DFT results

Nb4S5Se3 [P3m1] (+3% biaxial strain in the (0001) plane, other dimensions held) was studied in rev-vdW-DF2 (remark: doubtful), where its DOS within ~0.4 eV of E_F equals 0.722 states/eV per atom.
Within LAK, FePtNi2 [Pmm2] (-0.75% uniaxial strain along [100]) is found to have a DOS within ~0.4 eV of E_F of 0.524 states/eV per atom, a spin polarization ratio near the Fermi energy of -51.88 % and a largest atomic spin magnetic moment of 3.425 μB.
Au2In3Sn [R-3m] (R-3m order with 25% unlike pairs) was studied in r2SCAN+SOC, where its DOS within ~0.4 eV of E_F equals 0.325 states/eV per atom.
Sn5Si9 [Imm2] (on the lattice of Ge5Si9) was studied in DFT-PBEsol, where its DOS within ~0.4 eV of E_F equals 0.138 states/eV per atom.
Within DFT (LDA), Co3NiSi8 [R-3m] (-3% uniaxial strain along [1-100]) is found to have a DOS within ~0.4 eV of E_F of 0.256 states/eV per atom, a strain-induced change in total energy of 7.870 meV per atom and a uniaxial normal stress (compression negative) of -6.931 GPa.
Within DFT-r2SCAN, Pd2Ni5 [R-3m] (no spin) (remark: doubtful: the average over energy may be far from the value at the Fermi level itself, and can even change the other way) is found to have a DOS within ~0.4 eV of E_F of 1.941 states/eV per atom.
W2SeTe3 [Pm] (-1.5% uniaxial strain along [010]) was studied in r2SCAN+D3(BJ), where its DOS within ~0.4 eV of E_F equals 0.216 states/eV per atom, its strain-induced change in total energy equals 2.346 meV per atom and its uniaxial normal stress (compression negative) equals -1.909 GPa.
Within DFT-r2SCAN, TaHfN2 [P3m1] (on the lattice of TaNbN2) is found to have a DOS within ~0.4 eV of E_F of 0.559 states/eV per atom.
TiPt3SSe7 [Pm] (+2.4% uniaxial strain along [010], other dimensions held) was studied in PBE+D3(BJ) (remark: doubtful: it relaxed to a cell whose proportions differ from the given one's by over 8%), where its DOS within ~0.4 eV of E_F equals 0.271 states/eV per atom, its strain-induced change in total energy equals 5.259 meV per atom and its uniaxial normal stress (compression negative) equals 3.544 GPa.
Within DFT-PBEsol, Ge7Sn5 [R3] is found to have a DOS within ~0.4 eV of E_F of 0.102 states/eV per atom.
Within DFT-PBE, Mo3ReS8 [Pmm2] (-4.5% biaxial strain in the (010) plane) (remark: doubtful: the average over energy may be far from the value at the Fermi level itself, and can even change the other way) is found to have a DOS within ~0.4 eV of E_F of 0.212 states/eV per atom.
SnGeSi5C5 [Cm] (-2% biaxial strain in the (001) plane) was studied in DFT-PBEsol, where its DOS within ~0.4 eV of E_F equals 0.145 states/eV per atom, its strain-induced change in total energy equals 8.200 meV per atom and its direction-averaged in-plane stress σ_ip (positive for tension) equals -4.053 GPa.
Within DFT-r2SCAN, Ti2MoAlC2 [P6_3mc] (at 5 GPa) is found to have a DOS within ~0.4 eV of E_F of 0.328 states/eV per atom.
Within optB88-vdW, Ta2Pt2SSe7 [Pm] (+2.25% biaxial strain in the (001) plane) is found to have a DOS within ~0.4 eV of E_F of 0.364 states/eV per atom.
TaSSe [P2_1/m] was studied in PBE+D3(BJ), where its DOS within ~0.4 eV of E_F equals 0.447 states/eV per atom and its total-energy difference E − E(ordered R3m) equals -1.633 meV per atom.
Within DFT (LDA), InGaSb2 [C222] (+1.5% shear strain between [010] and [100]) is found to have a DOS within ~0.4 eV of E_F of 0.402 states/eV per atom.